First-principles data

According to LAK, Mo₆V₄TiZr (space group C2/m, No. 12) has a calculated band gap of 0.00 eV.